{"compound": "4H-SiC", "system": "nearest-neighbor Al_Si–H_i pair, 4H polytype, charge 0, Cs symmetry, atom: the defect's H, with 1 C and 1 Al as neighbours", "method": "r2SCAN", "angle at the hydrogen atom between its bonds to C and Al [degrees]": 124}
{"compound": "a free-standing (001) film of 6 cation layers cut from polar orthorhombic (Pca21) HfO2", "system": "polar axis c, 1×2 cell, with 2 × (OH⁻ added on the positive face and H⁺ added on the negative face), doped with 1 Ca for Hf and 1 O vacancy per 52 Å² cell, dopants in the outermost cation layer at the polarization's negative face", "method": "r²SCAN+rVV10", "remark": "not checked against measurements; sensitive to the arrangement of H; the k-mesh can miss a band edge", "ionization energy at the positive polar face [eV]": 6.76, "ionisation energy I of the surface with negative bound charge [eV]": 5.64, "electron affinity (EA) on the face with positive polarisation charge [eV]": 2.50, "electron affinity E_vac − EC on the side with negative bound polarization charge [eV]": 1.38, "calculated bandgap energy (counting any surface states) [eV]": 4.26}
{"compound": "monoclinic (P21/c) Hf0.5Zr0.5O2 with Si on 6.25% of the cation sites", "system": "clamped to the polar phase's (111) plane at -3% biaxial strain, in its own lowest orientation, one quasi-random Hf15Zr15Si2O64 cell", "method": "r²SCAN+rVV10", "remark": "the monoclinic phase is strongly distorted", "ρ [g/cm3]": 7.849, "effective frequency of the polar phonons [cm⁻¹]": 317}
{"compound": "α-cristobalite SiO2(101) with 4.9 single silanols per nm²", "system": "S atom (in Br2HHfS; bonded to H and Hf; accepting an H bond from O) of the adsorbed product of the step O-HfBr3* + H2S → O-HfBr2(SH)* + HBr (earlier: HfBr4 binds at O-H and loses Br as HBr), coverage 0.61 per nm²", "method": "r²SCAN ΔSCF on r²SCAN+rVV10 geometries", "remark": "its lab check passed, but had no case like this; the product may have lower forms", "binding energy Eb of the sulfur 2p3/2 level with respect to the vacuum level of the surface without adsorbates (calibrated to one measured line) [eV]": 167.92}
{"compound": "clean rutile SnO2(110) surface", "system": "Cl atom (bonded to Sn of the surface) of the adsorbed product of the step MoO2Cl2 → MoO2Cl* + Cl*, adsorbate coverage of 0.78 per nm²", "method": "r²SCAN ΔSCF on r²SCAN+rVV10 geometries", "remark": "its lab check passed, but had no case like this; the product may have lower forms", "binding energy Eb of the chlorine 2p3/2 level with respect to the vacuum level of the surface without adsorbates (calibrated to one measured line) [eV]": 204.19}
{"compound": "cubic Cu2O", "space_group": "Pn-3m, no. 224", "system": "Si_Cu, using elemental reference phases for the atomic chemical potentials", "method": "r²SCAN with HSE06 band edges", "remark": "not checked against measurements", "formation energy with the Fermi level at midgap [eV]": 0.20, "lowest-formation-energy charge state at midgap [e]": 1}
{"compound": "surface reaction CH3CH(CH)OH_ads → CH3C(CH)OH_ads + H_ads on single-crystal Rh(111)", "method": "rev-vdW-DF2", "remark": "this method missed its lab check", "forward barrier Ea,fwd, referenced to the adsorbed reactant [eV]": 0.46}
{"compound": "the gas-phase dissociative ionization e⁻ + WO2(OMe) → WO(OMe) + O⁺ + 2 e⁻", "method": "B2GP-PLYP-D3(BJ)//ωB97X-D3(BJ)", "remark": "not checked against measurements", "thermochemical threshold at 0 K [eV]": 21.07}
{"compound": "polar orthorhombic (Pca21) Hf0.5Zr0.5O2 with Ta on 3.12% of the cation sites and N on 1.56% of the anion sites", "system": "no applied stress, one SQS realization with cell contents Zr16Hf15TaO63N", "method": "r²SCAN+rVV10", "average effective coordination number of Ta": 6.5, "mean interatomic distance from Ta to its bonded neighbors [angstrom]": 2.057, "average effective coordination number of Hf": 6.8, "mean interatomic distance from Hf to its bonded neighbors [angstrom]": 2.133, "average effective coordination number of Zr": 6.7, "mean interatomic distance from Zr to its bonded neighbors [angstrom]": 2.146}
{"compound": "aluminum-doped HfO2 in the polar Pca2_1 phase, Al on 6.25% of cation sites with compensating V_O on 1.56% of O sites", "system": "(111)-oriented film at 0% epitaxial strain, biaxial, one Hf30Al2O63 special quasirandom structure, uniform switching through the t-phase", "method": "r²SCAN+rVV10", "remark": "not checked against measurements; the tetragonal structure is distorted", "ferroelectric switching barrier [meV per formula unit]": 55.9, "energy of the switched state relative to the initial state, with the dopant sites unchanged [meV per formula unit]": 38.0, "half of the polarisation reversal 2P_s along the c-axis [μC/cm2]": 44.3, "spontaneous polarization along the film normal [μC/cm2]": 25.8}
{"compound": "GeH4 on the bare (111) surface of bixbyite Y2O3", "system": "adsorbed as the whole molecule, 0.52 per square nanometre", "method": "rev-vdW-DF2//r²SCAN+rVV10", "remark": "not checked against measurements", "adsorption energy (negative if bound) [eV]": -0.38}
{"compound": "Mg substituting for Zn, with H added, near the a-Al2O3/a-InGaZn4O7 interface", "system": "2.4 Å from interface 1 on the amorphous InGaZn4O7 side", "method": "r2SCAN", "remark": "one site in one model; not checked against measurements", "Eb(H) referenced to H interstitial 6.9 Å inside a-InGaZn4O7, bound > 0, EF = EV of a-InGaZn4O7 [eV]": -0.16, "binding energy of H relative to interstitial H at 6.9 Å into the amorphous InGaZn4O7, positive for bound, EF at the a-InGaZn4O7 midgap [eV]": -0.16, "hydrogen binding energy with respect to interstitial H 6.9 Å into amorphous InGaZn4O7 (positive = bound), Fermi level at the conduction-band minimum of amorphous InGaZn4O7 [eV]": -0.16}
{"compound": "electron ionization of gaseous LaCl3(NH3) with neutral loss of LaCl3 to leave NH3⁺ and 2 free electrons", "method": "CCSD(T)//ωB97X-D3(BJ)", "remark": "not checked against measurements", "thermochemical threshold at 0 K [eV]": 11.37}
{"compound": "loss of H⁺ from the monoanion C6H7O7⁻ to form the dianion C6H6O7²⁻ in water", "system": "ligand, in any protonation state: citrate", "method": "DLPNO-CCSD(T)/CBS//B3LYP-D4 plus ωB97M-V/SMD solvation with no outer waters and a literature proton hydration energy", "remark": "the same calculation in ωB97M-V/SMD missed its lab check; the method's mean absolute error on like measurements is 3.2 log units", "pKa value at 25 °C": 5.7}
{"compound": "BBr3 adsorbed on Mo(111)", "method": "optB88-vdW//rev-vdW-DF2", "remark": "the same calculation in rev-vdW-DF2 missed its lab check on binding energies; some starts fell apart, so it may be short-lived", "ΔG_ads (harmonic approximation, 200 °C, 10 Pa) [eV]": -1.85, "ΔG_ads (harmonic approximation, 300 °C, 10 Pa) [eV]": -1.60, "ΔG_ads (harmonic approximation, 400 °C, 10 Pa) [eV]": -1.36}
{"compound": "rutile TiO2 with 1 Al for Ti and 1 Ta for Ti in 8 formula units", "system": "lowest arrangement found, (110) film clamped to the lattice of MoO2, space group Cm, the ideal rutile cell's axes a ≤ b, single domain at 0 K and fixed strain", "method": "PBEsol", "remark": "the same calculation in r2SCAN+rVV10 missed its lab check; for one orientation of the dopants; the cell is polar, so this may be a frozen ferroelectric's response; undoped rutile TiO2 comes out much too soft", "Tr(ε_static)/3": 75.8, "static relative permittivity along the film normal": 115, "εs along a": 77.2, "εb(0)": 77.2, "c-axis static dielectric constant": 73.1}
{"compound": "hydroxylated bixbyite In2O3(111), with 3.4 bridging OH per nm²", "system": "S atom (in C2H5S; bonded to C, and to In of the surface; accepting 2 H bonds from O) of reacted EtSH (split into C2H5S (on In) and H (on O)), coverage 0.56 per nm²", "method": "r²SCAN+rVV10", "remark": "other products may be lower", "S-C bond distance [angstrom]": 1.84, "S–In bond length to the surface [angstrom]": 2.53, "shortest HB length rHB (H to acceptor, accepted from O–H) [angstrom]": 2.36, "vertical position with respect to the top non-H surface atom prior to adsorption [angstrom]": 0.9}
{"compound": "SiC adsorbed on Al/Rh-terminated RhAl(110)", "method": "rev-vdW-DF2", "shortest adsorbate-to-substrate C–Rh bond distance [angstrom]": 1.98, "shortest adsorbate-to-substrate C–Al bond distance [angstrom]": 2.09, "shortest adsorbate-to-substrate Si–Rh bond distance [angstrom]": 2.43, "shortest adsorbate-to-substrate Si–Al bond distance [angstrom]": 2.74, "d(C–Si) in the adsorbate [angstrom]": 1.79}
{"compound": "wurtzite GaN", "space_group": "P63mc", "system": "vacancy of Ga next to interstitial H, charge -1, C1 but nearly Cs symmetry, local vibrational mode: the 4th highest of 4, mostly of atoms other than the defect's H, in a phonon gap", "method": "r2SCAN", "remark": "its lab check passed, but had no case like this", "deuterium isotopic shift Δν in the harmonic approximation (D substituted for the defect H) [cm⁻¹]": -11.1, "ratio of harmonic wavenumbers before and after replacing the H atom in the defect with deuterium": 1.024, "Δω_harm (¹⁴N → ¹⁵N at an N site 1.03 Å from the defect H) [cm⁻¹]": -11.0}
{"compound": "gas-phase reaction Cu(OH) → Cu + OH", "method": "a collision-limit estimate on r²SCAN-D4//PBE0-D3(BJ)", "remark": "not checked against measurements", "upper bound on log10(k∞/s⁻¹) at 200 °C": -19.2, "upper bound on log10(k∞/s⁻¹) at 300 °C": -13.1, "upper bound on log10(k∞/s⁻¹) at 400 °C": -8.9}
{"compound": "BN* ⟶ B* + N* at the Si-terminated RhSi(011) surface (MnP structure, lattice constants b < a < c)", "method": "rev-vdW-DF2", "remark": "not checked against measurements", "energy of reaction with all species adsorbed separately [eV]": 2.08}
{"compound": "gaseous Al(SiH3)3", "system": "name: tris(silyl)aluminium", "method": "ωB97X-D3(BJ)", "distance from central Al to ligand Si [angstrom]": 2.441, "smallest Si–Al–Si bond angle [degrees]": 119, "maximum Si–Al–Si valence angle [degrees]": 122}
{"compound": "H interstitial in 2:1:1 (In:Ga:Zn) amorphous In-Ga-Zn oxide", "system": "N = 171 atoms, sample 5, EF − E_CBM = 0, with respect to ½H2", "method": "DD-PBE0", "remark": "a learned potential made the glass; not checked against measurements; includes a lasting rearrangement of the glass", "formation energy of a hydroxyl with two nearby trapped electrons at the most stable site in charge state -1 [eV]": -0.31}
{"compound": "ferroelectric LiNbO3", "system": "N_O, using elemental reference phases for the atomic chemical potentials", "method": "r²SCAN with HSE06 band edges", "remark": "not checked against measurements", "formation energy with the Fermi level at midgap [eV]": 4.89, "lowest-formation-energy charge state at midgap [e]": -1}